Pr₄Th₃Ni₃ [No. 186] by DFT (r2SCAN) → ΔHf -0.20 eV per atom
La2IrI2 [R-3m] by DFT (r2SCAN) → ΔHf -1.36 eV per atom
LuTiNb₂₆V₂₆C₅₄ [No. 164] by DFT (PBEsol) → ΔHf -0.53 eV per atom
Sr₅O₄ [No. 87] by DFT (r2SCAN) → ΔHf -2.55 eV per atom
Lu₂YC [No. 71] by r2SCAN+D4 → ΔHf -0.28 eV per atom
Th₄RhSn₄ [No. 215] by DFT (r2SCAN) → ΔHf -0.65 eV per atom
CdAl₃SiP₅ [No. 4] by DFT (r2SCAN) → ΔHf -0.55 eV per atom
Ti7TcO16 [C2/c] by DFT (r2SCAN) → ΔHf -3.10 eV per atom
CaSiP₂ [No. 43] by r2SCANh → ΔHf -0.81 eV per atom
Gd12Al12O35 [P1] by DFT (r2SCAN) → ΔHf -3.52 eV per atom
Cu₃HfTa₃O₁₁ [No. 15] by r2SCAN+U → ΔHf -2.63 eV per atom
Gd2Si2O7 [Pnma] by DFT (r2SCAN) → ΔHf -3.44 eV per atom
Ca₃V₁₇O₂₀ [No. 12] by r2SCAN+U → ΔHf -2.29 eV per atom
MnTiO₄ [No. 113] by r2SCAN+U → ΔHf -2.55 eV per atom
SrPb₂TeSe₂ [No. 164] by r2SCAN+rVV10 → ΔHf -1.16 eV per atom
MgHg₈Zn₃S₁₂ [No. 42] by DFT (r2SCAN) → ΔHf -0.51 eV per atom
Sr₃PbSe₄ [No. 63] by r2SCAN+rVV10 → ΔHf -1.93 eV per atom
MnFe4Hg [Cmcm] by DFT (r2SCAN) → ΔHf 0.03 eV per atom
PdBi₃ [No. 13] by DFT (r2SCAN) → ΔHf -0.12 eV per atom
TlCuS [No. 62] by r2SCAN+rVV10 → ΔHf -0.28 eV per atom [experimental value: TlCuS (phase not stated): formation enthalpy -88.3 kJ/mol (298 K, EMF)]
Pm₃₀MgN₃₀S [No. 148] by DFT (r2SCAN) → ΔHf -1.66 eV per atom
HoScSe [P4/nmm] by DFT (r2SCAN) → ΔHf -1.32 eV per atom
BaTm2O4 [Pnma] by DFT (r2SCAN) → ΔHf -3.67 eV per atom
KBa7Bi2SbTe3 [P21/m] by r2SCAN+rVV10 → ΔHf -1.48 eV per atom